According to r²SCAN+rVV10//rev-vdW-DF2, the reaction Ru(C6H6)(chd)* → Ru(chd)* + C6H6* on Ru(0001) precovered with 5.0 O per nm² (1.59 nm² cell, chd: 1,3-cyclohexadiene) (remark: the same calculation in rev-vdW-DF2 missed its lab check on clean surfaces' barriers; any barrier to entering the layer is left out; DFT didn't follow the whole path; the saddle is mainly another motion than the bond's breaking) has a saddle-point energy with respect to the gaseous reactant of -0.78 eV.